DFT results

crystal & symmetry & theory & result \\
\hline
Cd$_2$SnMg$_2$Se$_5$ & I4mm & DFT-HSE06 & electronic density of states near the Fermi level (within about 0.2 eV) 0.059 states/eV per atom \\
fcc Sb & Fm-3m & vdW-DF3-opt1 & electronic density of states near the Fermi level (within about 0.2 eV) 0.719 states/eV per atom; average Fermi velocity 13.38 10⁵ m/s \\